PdGaAl (Pnma) (wavelength: 633, thickness: 10) was studied in PBEsol, where its chroma C* equals 22, its share of sunlight that a flat surface absorbs equals 21 %, its transmittance of daylight through a film 10 nm thick equals 49 %, its width of the hyperbolic range of photon energy equals 0.00 eV and its contrast of the reflectance between polarisations at 633 nm equals 2 points. Ga7Al (Pm) (wavelength: 633, thickness: 10) was studied in r²SCAN+rVV10, where its chroma C* equals 7, its share of sunlight that a flat surface absorbs equals 32 %, its share of daylight that a film 10 nm thick passes equals 7 % and its width of the hyperbolic range of photon energy equals 0.04 eV. SrIn4 (I4/m) (wavelength: 633, thickness: 10) was studied in PBEsol, where its chroma C* equals 2, its share of sunlight that a flat surface absorbs equals 23 %, its share of daylight that a film 10 nm thick passes equals 15 % and its width of the hyperbolic range of photon energy equals 0.00 eV. Within PBEsol, Ti2B3 (Cmcm) (wavelength: 450, thickness: 10) is found to have a chroma C* of 2, a share of sunlight that a flat surface absorbs of 46 %, a transmittance of daylight through a film 10 nm thick of 21 %, a width of the hyperbolic range of photon energy of 0.00 eV and a contrast of the reflectance between polarisations at 450 nm of 4 points. Within PBEsol, MgPt2Sn2 (P-4m2) (wavelength: 633, thickness: 10) is found to have a chroma C* of 19, a share of sunlight that a flat surface absorbs of 26 %, a transmittance of daylight through a film 10 nm thick of 41 %, a width of the hyperbolic range of photon energy of 0.00 eV and a contrast of the reflectance between polarisations at 633 nm of 7 points. Within PBE, LuPdZn (P-62m) (wavelength: 633, thickness: 10) is found to have a chroma C* of 6, a share of sunlight that a flat surface absorbs of 34 %, a transmittance of daylight through a film 10 nm thick of 35 %, a width of the hyperbolic range of photon energy of 0.00 eV and a contrast of the reflectance between polarisations at 633 nm of 3 points. Within PBEsol, BaGe3 (P63/mmc) (wavelength: 633, thickness: 10) is found to have a chroma C* of 2, a share of sunlight that a flat surface absorbs of 42 %, a transmittance of daylight through a film 10 nm thick of 26 %, a width of the hyperbolic range of photon energy of 1.00 eV, a contrast of the reflectance between polarisations at 633 nm of 34 points and a mean absorption of a small sphere in water from 400 to 700 nm of 10.0 μm² per μm³. ScZnGe (Pnma) (wavelength: 633, thickness: 10) was studied in PBE, where its chroma C* equals 1, its share of sunlight that a flat surface absorbs equals 45 %, its share of daylight that a film 10 nm thick passes equals 21 % and its width of the hyperbolic range of photon energy equals 0.00 eV. BaSbTe2 (P4/mmm) (wavelength: 633, thickness: 10) was studied in PBEsol, where its chroma C* equals 11, its share of sunlight that a flat surface absorbs equals 35 %, its transmittance of daylight through a film 10 nm thick equals 37 %, its width of the hyperbolic range of photon energy equals 0.00 eV and its contrast of the reflectance between polarisations at 633 nm equals 8 points. Within r2SCAN, MoRh2Al2Ge3 (P-1) (wavelength: 633, thickness: 10) is found to have a chroma C* of 2, a share of sunlight that a flat surface absorbs of 53 %, a transmittance of daylight through a film 10 nm thick of 27 %, a width of the hyperbolic range of photon energy of 0.00 eV and a contrast of the reflectance between polarisations at 633 nm of 6 points. CaPd2Al3 (P6/mmm) (wavelength: 633, thickness: 10) was studied in PBE, where its chroma C* equals 12, its share of sunlight that a flat surface absorbs equals 34 %, its transmittance of daylight through a film 10 nm thick equals 41 %, its width of the hyperbolic range of photon energy equals 0.00 eV and its contrast of the reflectance between polarisations at 633 nm equals 1 points. HfTaPb5Te (P4/nmm) (wavelength: 633, thickness: 10) was studied in r²SCAN+rVV10, where its chroma C* equals 1, its share of sunlight that a flat surface absorbs equals 29 %, its transmittance of daylight through a film 10 nm thick equals 17 %, its width of the hyperbolic range of photon energy equals 0.04 eV and its contrast of the reflectance between polarisations at 633 nm equals 4 points. Ca3Zn2Ga2 (Immm) (wavelength: 633, thickness: 10) was studied in r²SCAN+rVV10, where its chroma C* equals 6, its share of sunlight that a flat surface absorbs equals 35 %, its transmittance of daylight through a film 10 nm thick equals 32 %, its width of the hyperbolic range of photon energy equals 0.00 eV and its contrast of the reflectance between polarisations at 633 nm equals 6 points. ZrNbC (Pnma) (wavelength: 450, thickness: 10) was studied in PBEsol, where its chroma C* equals 5, its share of sunlight that a flat surface absorbs equals 47 %, its transmittance of daylight through a film 10 nm thick equals 26 %, its width of the hyperbolic range of photon energy equals 0.00 eV and its contrast of the reflectance between polarisations at 450 nm equals 13 points. CaMg3In4 (P4/mmm) (wavelength: 633, thickness: 10) was studied in PBEsol, where its chroma C* equals 1, its share of sunlight that a flat surface absorbs equals 19 %, its transmittance of daylight through a film 10 nm thick equals 22 %, its width of the hyperbolic range of photon energy equals 0.00 eV and its contrast of the reflectance between polarisations at 633 nm equals 4 points. RePt6Cu2 (P-3m1) (wavelength: 633, thickness: 10) was studied in PBEsol, where its chroma C* equals 2, its share of sunlight that a flat surface absorbs equals 25 %, its transmittance of daylight through a film 10 nm thick equals 17 %, its width of the hyperbolic range of photon energy equals 0.00 eV, its contrast of the reflectance between polarisations at 633 nm equals 6 points and its mean absorption of a small sphere in water from 400 to 700 nm equals 12.1 μm² per μm³. Within PBEsol, SrAu2Zn3 (P6/mmm) (wavelength: 633, thickness: 10) is found to have a chroma C* of 8, a share of sunlight that a flat surface absorbs of 25 %, a transmittance of daylight through a film 10 nm thick of 37 %, a width of the hyperbolic range of photon energy of 0.00 eV and a contrast of the reflectance between polarisations at 633 nm of 13 points. Within PBE, BaIn (Pm-3m) (wavelength: 633, thickness: 10) is found to have a chroma C* of 15, a share of sunlight that a flat surface absorbs of 36 %, a transmittance of daylight through a film 10 nm thick of 41 %, a width of the hyperbolic range of photon energy of 0.00 eV and a contrast of the reflectance between polarisations at 633 nm of 0 points. Lu3ScPd4 (Im-3m) (wavelength: 633, thickness: 10) was studied in PBEsol, where its chroma C* equals 21, its share of sunlight that a flat surface absorbs equals 37 %, its transmittance of daylight through a film 10 nm thick equals 53 %, its width of the hyperbolic range of photon energy equals 0.00 eV, its contrast of the reflectance between polarisations at 633 nm equals 0 points and its mean absorption of a small sphere in water from 400 to 700 nm equals 32.0 μm² per μm³. Within PBE, Ca2Pd2Cd (Immm) (wavelength: 633, thickness: 10) is found to have a chroma C* of 7, a share of sunlight that a flat surface absorbs of 39 %, a share of daylight that a film 10 nm thick passes of 42 % and a width of the hyperbolic range of photon energy of 0.00 eV. Within PBE, ScZr2Ru2Cu (P-3m1) (wavelength: 633, thickness: 10) is found to have a chroma C* of 4, a share of sunlight that a flat surface absorbs of 42 %, a transmittance of daylight through a film 10 nm thick of 24 %, a width of the hyperbolic range of photon energy of 0.00 eV, a contrast of the reflectance between polarisations at 633 nm of 2 points and a mean absorption of a small sphere in water from 400 to 700 nm of 12.0 μm² per μm³. CaZnC3 (P6/mmm) (wavelength: 532, thickness: 10) was studied in PBEsol, where its chroma C* equals 2, its share of sunlight that a flat surface absorbs equals 37 %, its transmittance of daylight through a film 10 nm thick equals 48 %, its width of the hyperbolic range of photon energy equals 0.78 eV and its contrast of the reflectance between polarisations at 532 nm equals 39 points. Ca6Tl5F2 (I4/mmm) (wavelength: 633, thickness: 10) was studied in r²SCAN+rVV10, where its chroma C* equals 26, its share of sunlight that a flat surface absorbs equals 28 %, its transmittance of daylight through a film 10 nm thick equals 55 %, its width of the hyperbolic range of photon energy equals 0.53 eV and its contrast of the reflectance between polarisations at 633 nm equals 0 points. CaLuRh4 (F-43m) (wavelength: 633, thickness: 10) was studied in PBEsol, where its chroma C* equals 7, its share of sunlight that a flat surface absorbs equals 31 %, its transmittance of daylight through a film 10 nm thick equals 23 %, its width of the hyperbolic range of photon energy equals 0.00 eV, its contrast of the reflectance between polarisations at 633 nm equals 0 points and its mean absorption of a small sphere in water from 400 to 700 nm equals 15.4 μm² per μm³. CaRu2P2 (I4/mmm) (wavelength: 633, thickness: 10) was studied in r2SCAN, where its chroma C* equals 2, its share of sunlight that a flat surface absorbs equals 52 %, its transmittance of daylight through a film 10 nm thick equals 29 %, its width of the hyperbolic range of photon energy equals 0.00 eV and its contrast of the reflectance between polarisations at 633 nm equals 14 points. SrMg3Ga (P4/nmm) (wavelength: 300, thickness: 10) was studied in PBEsol, where its chroma C* equals 6, its share of sunlight that a flat surface absorbs equals 29 %, its share of daylight that a film 10 nm thick passes equals 17 % and its width of the hyperbolic range of photon energy equals 0.00 eV. Within r2SCAN, Nb3V4Pd (Im-3m) (wavelength: 633, thickness: 10) is found to have a chroma C* of 7, a share of sunlight that a flat surface absorbs of 30 %, a transmittance of daylight through a film 10 nm thick of 16 %, a width of the hyperbolic range of photon energy of 0.00 eV, a contrast of the reflectance between polarisations at 633 nm of 0 points and a mean absorption of a small sphere in water from 400 to 700 nm of 11.6 μm² per μm³. Within PBEsol, CaPt2Ge2 (P4/nmm) (wavelength: 633, thickness: 10) is found to have a chroma C* of 20, a share of sunlight that a flat surface absorbs of 36 %, a transmittance of daylight through a film 10 nm thick of 43 %, a width of the hyperbolic range of photon energy of 0.00 eV and a contrast of the reflectance between polarisations at 633 nm of 10 points. Within PBE, Heusler ScNi2Al (wavelength: 800, thickness: 10) is found to have a chroma C* of 0.00, a share of sunlight that a flat surface absorbs of 41 %, a share of daylight that a film 10 nm thick passes of 34 % and a width of the hyperbolic range of photon energy of 0.00 eV. Na2Li3Cu2Ge2 (P-3m1) (wavelength: 633, thickness: 10) was studied in PBE, where its chroma C* equals 6, its share of sunlight that a flat surface absorbs equals 46 %, its transmittance of daylight through a film 10 nm thick equals 39 %, its width of the hyperbolic range of photon energy equals 0.29 eV and its contrast of the reflectance between polarisations at 633 nm equals 18 points. titanium(II) selenide (TiSe) (P63/mmc) (wavelength: 633, thickness: 200) was studied in PBEsol, where its chroma C* equals 3, its share of sunlight that a flat surface absorbs equals 43 %, its transmittance of daylight through a film 200 nm thick equals 0.0 %, its width of the hyperbolic range of photon energy equals 0.00 eV and its contrast of the reflectance between polarisations at 633 nm equals 5 points. Within PBEsol, Ba3Ca4Pt (R-3m) (wavelength: 800, thickness: 10) is found to have a chroma C* of 5, a share of sunlight that a flat surface absorbs of 37 %, a transmittance of daylight through a film 10 nm thick of 44 %, a width of the hyperbolic range of photon energy of 0.00 eV and a contrast of the reflectance between polarisations at 800 nm of 4 points.